{"formula": "MnScBC", "sg": "No. 99", "xc": "MACE-MPA-0 (machine-learned potential)", "average volume per atom [Å³ per atom]": 11.0}
{"formula": "cobalt nickel silicide (CoNi3Si8)", "sg": "No. 65", "xc": "SevenNet-0 (machine-learned potential)", "E_f [eV atom⁻¹]": -0.41}
{"formula": "lead tin fluoride (PbSnF4)", "sg": "No. 20", "case": "+1% equibiaxial strain in (010)", "xc": "PET-OMAD-S (machine-learned potential)", "strain energy [meV per atom]": 0.905, "average in-plane normal stress (+ tensile, − compressive) [GPa]": 0.808}
{"formula": "Ni-Ru-Al compound NiRu3Al3", "sg": "No. 8", "case": "in the NiCu3Al3 lattice", "xc": "rSCAN", "density of states within about 0.2 eV of the Fermi energy [states/eV per atom]": 0.641}
{"formula": "WCrO6", "sg": "P6/mmm", "xc": "PET-OMat-S (machine-learned potential)", "c44 [GPa]": 40.66, "Poisson's ratio (Voigt–Reuss–Hill average)": 0.220, "speed of sound (longitudinal, polycrystalline) [km/s]": 6.884, "transverse elastic wave velocity in the polycrystal [km/s]": 4.124, "Debye temperature ΘD from the average sound velocity [K]": 551.1}
{"formula": "ZrGeSi2O8", "sg": "No. 12", "xc": "GGA-PBEsol", "mass density [g cm⁻³]": 5.109, "avg. NN distance rNN [Å]": 1.829, "lattice parameter a [Å]": 8.790, "unit-cell edge length b [Å]": 5.810, "c lattice constant [Å]": 4.431, "conventional unit cell angle β [deg]": 91.66}
{"formula": "hafnium titanium sulfide (HfTiS4)", "case": "two-dimensional structure, under an in-plane biaxial strain of +1%", "xc": "HSE", "electron affinity χ [eV]": 5.36}
{"formula": "MnPtAs", "sg": "F-43m", "xc": "r²SCAN", "density of states within about 0.2 eV of the Fermi energy [states/eV per atom]": 0.295, "mean carrier speed at the Fermi energy [10⁵ m/s]": 6.943, "spin polarization near the Fermi level [%]": 51.50, "largest atomic spin magnetic moment [Bohr magnetons]": 4.062}